Computed values

compound; symmetry; system; method; true stress σ at a tensile strain of 1% [GPa]; true stress σ at a tensile strain of 2.5% [GPa]; true stress σ at a tensile strain of 5% [GPa]; true stress σ at a tensile strain of 7.5% [GPa]; true stress σ at a tensile strain of 10% [GPa]; true stress σ at a tensile strain of 12.5% [GPa]
AlN; P63mc; ordered alloy with B on 1 of 2 Al sites, wurtzite structure, neutral AlBN2 cell of symmetry P3m1, B fills whole (0001) planes, in tension along [0001], other stresses relaxed; RPBE; 5.58; 13.7; 26.2; 36.8; 44.6; 49.1